Simulation summary

Calculations on MoOI2 adsorbed on Mo/Si-terminated tetragonal MoSi2(110) with rev-vdW-DF2 yield a shortest bond from adsorbate Mo to surface Si of 2.29 Å, a shortest bond from adsorbate Mo to surface Mo of 2.73 Å, a shortest bond from adsorbate I to surface Mo of 2.84 Å, a shortest bond from adsorbate O to surface Si of 1.75 Å, a shortest bond from adsorbate O to surface Mo of 2.11 Å and a longest Mo-I bond length within the adsorbate of 2.98 Å.